Within PBEsol+DMFT, SrBi₃Fe₃TiO₁₂ (R3) is found to have a calculated Eg of 2.42 eV.